We ran r²SCAN + T-matrix and Boltzmann transport on As in an interstitial position (Asᵢ) in diamond (carbon) (1 × 10^20 defects per cm^3, each with charge +1 and 2 unpaired electrons, no phonon scattering by free carriers) (remark: this method missed its lab check on dopants that give free carriers; leaves out scattering by the defect's spin or reorientation) and found that its average phonon-defect scattering rate at 4 THz is 8.0 ns⁻¹, its average phonon-defect scattering rate at 6 THz is 490 ns⁻¹, its average phonon-defect scattering rate at 8 THz is 440 ns⁻¹, its average phonon-defect scattering rate at 12 THz is 210 ns⁻¹, its average phonon-defect scattering rate at 16 THz is 190 ns⁻¹ and its average phonon-defect scattering rate at 24 THz is 140 ns⁻¹. When vacancy-compensated 12.5 cation% Al-doped HfO₂ in the polar Pca21 structure (3.12% of O sites vacant, dopants grouped on neighbouring cation sites) (fully relaxed Hf₂₈Al₄O₆₂ supercell) is calculated with r²SCAN (remark: not checked against measurements), the mean high-frequency relative permittivity is 4.48. We ran B3LYP-D4/C-PCM on the fourth transition state in the aqueous cleavage of the Si-O bond of SiF3-OSi(OH)3 (a cluster model of SiO2) by water (helped by NH3) (3 further explicit waters, etchant at 1 mol/L, associative path; at this point: 3 H transfers) and found that its length of the Si–O bond to the leaving group is 1.824 Å and its magnitude of the imaginary vibrational frequency is 579 cm^-1. We ran ωB97X-D3(BJ) on gaseous FeBr2(CO)2 (name: dibromodicarbonyliron) and found that its Fe–Br interatomic distance (central atom to ligand) is 2.321 Å, its Fe–C interatomic distance (central atom to ligand) is 2.146 Å, its Br-Fe-Br bond angle is 142 degrees, its smallest Br–Fe–C bond angle is 102 degrees, its widest angle at iron between Fe–Br and Fe–C bonds is 103 degrees and its C-Fe-C bond angle is 100 degrees. We ran LDA on the polar Pca2₁ phase of Hf₀.₅Zr₀.₅O₂ with 3.12 cat.% Ge (stress-free, Zr₁₆Hf₁₅GeO₆₄ SQS supercell, one configuration) (remark: not checked against measurements) and found that its cell parameter a is 5.204 Å, its b is 4.988 Å and its c lattice parameter is 5.010 Å. We ran r²SCAN+rVV10 on r²SCAN geometries on the recoil ejection of SiCl from the surface of H-terminated Si(111) (initially one H per surface Si) with 2.6 H atoms per nm² replaced by Cl (T = 0 K, supercell area 1.15 nm², outward normal recoil of the whole SiCl species, with its Si atom 2.08 Å deeper than the topmost atom and 3 Si–Si bonds to the surface) (remark: the same calculation in r2SCAN missed its lab check on differences between elements' cohesive energies) and found that its neutral SiCl removal energy at frozen geometry is 6.53 eV. When SnBr₄/hydroxylated α-Al₂O₃(0001), bridging OH density 15.3 nm⁻² (associative (non-dissociative) adsorption at 0.73 nm⁻²) is calculated with r²SCAN+rVV10 (remark: a bond of the surface opens), the min. d(Sn–O), adsorbate Sn to surface O is 2.08 Å, the minimum H-bond length, surface O-H···Br (H···acceptor distance) is 2.32 Å and the largest change in bromine-tin bond length on adsorption is 0.147 Å. When the reaction Ta-O + H2O → Ta-OH + H-O of one molecule with one Ta-O bond in amorphous Ta2O5 (at one 2.05 Å bond picked as typical, with the attacked Ta bonded to 6 O, and the leaving O to 3 Ta at angles of 108° and 124° to the bond) is calculated with PBE0-D3(BJ) on r²SCAN+rVV10 geometries (remark: barely checked against measurements; a learned potential made the glass; other bonds change too; probably about 0.2 eV too low, to judge by coupled cluster on molecules; the search is unsure in glasses with a metal; the attacked bond doesn't fully break; a higher saddle may lie on the way), the transition-state energy relative to the gas-phase molecule and pristine glass is 1.20 eV and the E_TS − E(lowest state of the molecule beside the bond) is 0.86 eV. We ran PBEsol on ZrO₂:(Ga,Ta) in the polar Pca2₁ phase, on 6.25% and 6.25% of cation sites respectively (0 GPa, one Zr₂₈Ga₂Ta₂O₆₄ quasirandom supercell, spatially uniform +P to −P switching, cross-plane oxygen motion through Pbcm) (remark: not checked against measurements) and found that its ferroelectric switching barrier is 127.4 meV per formula unit, its energy of the switched state referenced to the as-built state, dopants staying on the same sites is 3.3 meV per formula unit and its spontaneous polarization P_s (half the switched charge along c) is 72.1 μC cm⁻². We ran transition-state theory on rev-vdW-DF2//r²SCAN+rVV10 on (1,3-cyclohexadiene)(p-cymene)ruthenium adsorbed on a full inhibitor layer of acetylacetone (enol) (bound by Hacac + NH2* → C5H7O2* + NH3; 3.4 per nm²), less one molecule per cell, on amorphous Si₃N₄, surface groups: 4.3 NH₂/nm² + 4.3 NH/nm² (1.16 nm² surface unit cell) (remark: not checked against measurements; crowded by its periodic images; one patch of a glass that a learned potential made; the slab has a lower form; with estimated vibrations) and found that its Arrhenius desorption activation energy of the intact molecule at 250 °C is 0.63 eV, its log10 of the molecular desorption rate constant in s⁻¹ at 150 °C is 11.4 and its log10 of the molecular desorption rate constant in s⁻¹ at 250 °C is 12.9. We ran r²SCAN on a pair made of Sn at a substitutional site and Si at a substitutional site (SnGe–SiGe) in Ge (germanium) (at the measured lattice, charge 0, C3v symmetry, atom: the defect's Si, with 3 Ge and 1 Sn as neighbours) and found that its highest single-atom vibrational wavenumber with all other atoms frozen is 353 cm^-1, its single-atom vibrational frequency along the axis of intermediate stiffness with all other atoms frozen is 353 cm^-1 and its ν̃_E (softest axis, all other atoms fixed) is 352 cm^-1. When the reaction [C4H9S]* + WF6 → F* + [C4H9S]WF5 at a full inhibitor layer of butanethiol (bound by BuSH → C4H9S* + ½ H2; 5.6 per nm²) on pristine TiN(100) (cell footprint 1.78 nm², gas pressure set to 10 Pa) is calculated with transition-state theory on r²SCAN+rVV10 (remark: not checked against measurements; from a constrained structure, not a true saddle; its electronic state is in doubt; the constraint may raise the top; the reference layer relaxed to a lower form; the top may be a constrained point on the way into the layer; with estimated vibrations), the Arrhenius activation energy of the reaction from the adsorbed state at 400 °C is 1.56 eV, the log10 of the first-order pre-exponential factor for reaction of the adsorbed species in s⁻¹ at 400 °C is 10.9 and the decadic logarithm of the rate coefficient in s⁻¹ for reaction out of the adsorbed state at 400 °C is -0.8. When a F-on-O substitution (FO) in polar orthorhombic hafnium dioxide in Pca2₁ (Wyckoff site 4a, neighbours Hf: 3, O: 1, mean distance 2.21 Å, each chemical potential equal to the energy per atom of the pure element) is calculated with rev-vdW-DF2 with HSE06 band edges (remark: not checked against measurements), the energy of defect formation with the Fermi level at the gap centre is -0.44 eV and the lowest-formation-energy charge state at midgap is 1 e. We ran PBE0-D3(BJ)//ωB97X-D3(BJ) on the gas-phase dissociative electron attachment e⁻ + GaMe2(OSiMe3) → GaMe(OSiMe3)⁻ + CH3 (remark: not checked against measurements) and found that its 0 K thermochemical limit for the reaction is 1.60 eV. When gaseous GaMe2(iBu) (name: isobutyldimethylgallium) is calculated with r²SCAN-D4//ωB97X-D3(BJ) (remark: not checked against measurements), the adiabatic ionisation potential (AIP) is 7.76 eV. We ran r²SCAN-D4/SMD//B3LYP-D4 on the reaction H₂O₂ + GaCl₂(SbH₂)(H₂O) → H₂O + GaCl₂(OSbH₂)(H₂O) in aqueous solution (in pure water, 1 M undissociated molecules, continuum solvation only) (remark: checked against only a few measurements) and found that its reaction free energy at 25 °C is -336.7 kJ/mol.